Within DFT-r2SCAN, a Zn atom (bonded to 4 O at 1.96 to 2.12 Å) in amorphous Ga-Zn oxide (Ga:Zn = 1:2) (defect-free, quenched sample 1) (remark: such values missed their lab check; a learned potential made the glass) is found to have a ⁶⁷Zn NQCC (C_Q) of 5.0 MHz and a η_Q of 0.39. A Zn atom (bonded to 4 O at 1.93 to 2.22 Å) in a-InGaZnO (In:Ga:Zn = 1:3:6) (defect-free, quenched sample 4) was studied in r²SCAN with semicore states (remark: such values missed their lab check; a learned potential made the glass), where its ⁶⁷Zn NQCC (C_Q) equals 38.7 MHz. Within HSE06 on r²SCAN geometries, a Zn atom (bonded to 4 O; 2.97 Å from the defect) at an O vacancy (charge +2; the missing O was bonded to 2 Ga and 1 Zn; nearest metals Ga at 1.8 Å, Ga at 2.0 Å, Zn at 2.3 Å, Zn at 3.0 Å and Zn at 3.7 Å) in InGaZnO₄ (amorphous, low density, 5.24 g/cm³) (remark: such values missed their lab check; a learned potential made the glass; includes a lasting rearrangement of the glass) is found to have a ⁶⁷Zn NQCC (C_Q) of 43.8 MHz. Within HSE06 on r²SCAN geometries, a Zn atom (bonded to 5 O; to 4 O without the defect; 3.79 Å from the defect) at an O vacancy holding one H (charge -1; as H on metal; the missing O was bonded to 1 In and 3 Zn; nearest metals Ga at 1.5 Å, In at 1.8 Å, Zn at 2.5 Å, Zn at 2.6 Å and Zn at 3.3 Å) in a-InGaZnO (In:Ga:Zn = 1:1:4) (remark: such values missed their lab check; a learned potential made the glass; metals trap two of the electrons, and in HSE06 such forms are almost never as stable as charge +1) is found to have a ⁶⁷Zn NQCC (C_Q) of 15.8 MHz. Within LAK on r²SCAN geometries, a Zn atom (bonded to 4 O; 3.73 Å from the defect) at interstitial H (charge +1; as a hydroxyl; nearest metals Zn at 2.4 Å, Zn at 2.4 Å, In at 2.5 Å, Zn at 2.8 Å and In at 2.9 Å) in amorphous In-Ga-Zn oxide (In:Ga:Zn = 5:1:6) (remark: such values missed their lab check; a learned potential made the glass) is found to have a ⁶⁷Zn NQCC (C_Q) of -12.8 MHz. Within DFT-r2SCAN, a Zn atom (bonded to 5 O at 2.00 to 2.18 Å) in amorphous In-Zn oxide (In:Zn = 1:5) (defect-free, quenched sample 2) (remark: such values missed their lab check; a learned potential made the glass) is found to have a ⁶⁷Zn NQCC (C_Q) of 17.2 MHz and a η_Q of 0.40. Within DFT-r2SCAN, a Zn atom (bonded to 4 O; 3.45 Å from the defect) at interstitial H (charge -1; as H on metal; nearest metals Zn at 1.7 Å, In at 1.7 Å, Zn at 2.5 Å, In at 3.1 Å and In at 3.3 Å) in a-InGaZnO (In:Ga:Zn = 5:1:3) (remark: such values missed their lab check; a learned potential made the glass; usually not the lowest form at this charge; the sign means little, as η is near 1) is found to have a ⁶⁷Zn NQCC (C_Q) of -10.6 MHz and a η_Q of 0.91. A Zn atom (bonded to 4 O at 1.92 to 2.05 Å) in a-InGaZnO (In:Ga:Zn = 1:1:2) (defect-free, quenched sample 5) was studied in HSE06 on r²SCAN geometries (remark: such values missed their lab check; a learned potential made the glass), where its ⁶⁷Zn NQCC (C_Q) equals -21.1 MHz. Within DFT-r2SCAN, a Zn atom (bonded to 4 O; to 5 O without the defect; 3.87 Å from the defect) at interstitial H (charge -1; as a hydroxyl; nearest metals Zn at 2.7 Å, Ga at 2.7 Å, Zn at 2.7 Å, In at 2.8 Å and In at 3.0 Å) in a-InGaZnO (In:Ga:Zn = 4:2:3) (remark: such values missed their lab check; a learned potential made the glass; metals trap two of the electrons, and in HSE06 such forms are almost never as stable as charge +1; includes a lasting rearrangement of the glass) is found to have a ⁶⁷Zn NQCC (C_Q) of 15.8 MHz and a η_Q of 0.56.